rhombohedral Ba1 Ga1 Ni1 Pd1 in R3m, rhombohedral by MGGAC => calculated band gap 0.0 eV
tetragonal Al1 Si1 Ta4 in I422, tetragonal, (100)-oriented surface, 6.2 Å film by MACE-MPA-0 (machine-learned potential) => surface energy 2.6 J/m²
tetragonal Al1 Ga3 In2 Sb6 in P-4m2, tetragonal, point defect Tl_In, 12.5% Tl by hybrid DFT (HSE06) => mean distance from the doped site to its 4 nearest neighbours 2.835 Å
orthorhombic Ga5 N1 P4 in Imm2, orthorhombic by DFT (PBEsol) => volume 18 Å³ per atom